Computed values

1. ordered Sn0.2Si0.8C (I-4m2): GGA-PBEsol (remark: doubtful) direction-averaged hole mass mh (harmonic mean) 0.524 m_0
2. Ca3Tl3SeS2Cl3 (Cm): r2SCAN+rVV10 direction-averaged hole mass mh (harmonic mean) 0.729 m_0, ω_max(Γ) of the simulation cell 254.7 cm-1, mixing enthalpy with respect to R3m CaTlSeCl and R3m CaTlSCl -0.473 meV/atom
3. HfPt2S6 (R-3): optB86b-vdW direction-averaged hole mass mh (harmonic mean) 1.226 m_0
4. GaAl2BN4 (I-42m): r²SCAN direction-averaged hole mass mh (harmonic mean) 0.613 m_0
5. Ba3Se2Te (P-3m1): r²SCAN direction-averaged hole mass mh (harmonic mean) 0.580 m_0, polycrystalline shear modulus in the Voigt-Reuss-Hill approximation 21.04 GPa, Young's modulus (Voigt–Reuss–Hill average) 52.53 GPa, second-order elastic constant C11 61.89 GPa, second-order elastic constant C12 19.31 GPa
6. ScSb3SeTe5 (R3m): GGA-PBEsol direction-averaged hole mass mh (harmonic mean) 0.225 m_0
7. MgBeZnTe3 (P3m1): LDA direction-averaged hole mass mh (harmonic mean) 0.260 m_0
8. Ba2TiGeO6 (Fm-3m): HSE06 (remark: doubtful) direction-averaged hole mass mh (harmonic mean) 1.071 m_0
9. ordered PbHg2Se1.5S1.5 (P1): GGA-PBEsol (remark: doubtful: it relaxed to a cell whose proportions differ from the given one's by over 8%) direction-averaged hole mass mh (harmonic mean) 1.195 m_0, polycrystalline shear modulus in the Voigt-Reuss-Hill approximation 7.67 GPa, Young's modulus (Voigt–Reuss–Hill average) 20.93 GPa, isotropic Poisson ratio (VRH) 0.364, speed of sound (longitudinal, polycrystalline) 2.193 km/s
10. AuAlS2 (R-3m): rMGGAC (remark: doubtful) direction-averaged hole mass mh (harmonic mean) 0.656 m_0
11. MgZnGeO4 (Imma): r2SCAN+D3(BJ)-ATM (remark: doubtful) direction-averaged hole mass mh (harmonic mean) 1.392 m_0
12. Ca3SbBr2Cl (P4/mmm): WC direction-averaged hole mass mh (harmonic mean) 0.322 m_0
13. In3Al4P4As3 (R3m): r²SCAN direction-averaged hole mass mh (harmonic mean) 0.294 m_0
14. Ba4PbO5 (I4): r²SCAN (remark: doubtful) direction-averaged hole mass mh (harmonic mean) 1.429 m_0
15. YPdAs (F-43m): r²SCAN direction-averaged hole mass mh (harmonic mean) 0.113 m_0
16. Rb2PdF3I (Amm2): MGGAC (remark: doubtful) direction-averaged hole mass mh (harmonic mean) 1.058 m_0
17. RbY2InS4 (P-6m2): BEEF-vdW direction-averaged hole mass mh (harmonic mean) 1.050 m_0, polycrystalline shear modulus in the Voigt-Reuss-Hill approximation 23.78 GPa, Young's modulus (Voigt–Reuss–Hill average) 59.95 GPa, second-order elastic constant C11 78.62 GPa, second-order elastic constant C12 25.48 GPa
18. FrRuCl6 (R-3): HSE06 (remark: not the ground state; doubtful) direction-averaged hole mass mh (harmonic mean) 4.947 m_0
19. SrSiN2 (I-42d): GGA-PBEsol direction-averaged hole mass mh (harmonic mean) 1.289 m_0, polycrystalline shear modulus in the Voigt-Reuss-Hill approximation 71.73 GPa, Young's modulus (Voigt–Reuss–Hill average) 183.6 GPa, second-order elastic constant C11 306.7 GPa, second-order elastic constant C12 73.24 GPa
20. BaCa3SbTe2Cl (Immm): AM05 direction-averaged hole mass mh (harmonic mean) 0.310 m_0
21. ScNaF4 (P4/mmm): rev-vdW-DF2 (remark: doubtful) direction-averaged hole mass mh (harmonic mean) 2.278 m_0
22. BaSBr (Immm): GGA-PBEsol (remark: doubtful) direction-averaged hole mass mh (harmonic mean) 3.036 m_0
23. BaSrSbI (R3m): r²SCAN direction-averaged hole mass mh (harmonic mean) 0.680 m_0
24. K2NaAsBr2Cl4 (I4/mmm): GGA-PBEsol (remark: doubtful: two programs disagree under PBEsol) direction-averaged hole mass mh (harmonic mean) 2.504 m_0
25. GaAlS2Se (Cm): rVV10 direction-averaged hole mass mh (harmonic mean) 1.025 m_0, polycrystalline shear modulus in the Voigt-Reuss-Hill approximation 22.12 GPa, Young's modulus (Voigt–Reuss–Hill average) 55.17 GPa, isotropic Poisson ratio (VRH) 0.247, speed of sound (longitudinal, polycrystalline) 4.391 km/s
26. RbCa3ZnPAs2 (Pmm2): mBEEF direction-averaged hole mass mh (harmonic mean) 0.865 m_0
27. BiSbSe2Te (P21/m): PBEsol+D3(BJ) (remark: doubtful: the gap is so narrow that the bands may be inverted) direction-averaged hole mass mh (harmonic mean) 0.054 m_0
28. Cs2AuCl (Cmcm): r²SCAN direction-averaged hole mass mh (harmonic mean) 0.521 m_0
29. KHCl2 (I4/mcm): r²SCAN (remark: doubtful) direction-averaged hole mass mh (harmonic mean) 1.393 m_0
30. Mg2CdZnTeSe3 (Pmm2): HSE06 (remark: doubtful) direction-averaged hole mass mh (harmonic mean) 0.402 m_0
31. ordered Zn0.5Cd0.5AlCl4 (P1): optB88-vdW (remark: doubtful) direction-averaged hole mass mh (harmonic mean) 2.935 m_0
32. CsBa2TaO5 (Immm): r2SCAN+D3(BJ)-ATM direction-averaged hole mass mh (harmonic mean) 2.466 m_0